crystal	space group	method	remark	energy of mixing from Pd3Sn and Ni3Sn in the Pm-3m structure [meV/atom]
Ni2PdSn	P4/mmm, #123	PET-OMAD-S (machine-learned potential)	doubtful: the cell and its end members may not have kept one structure	38.01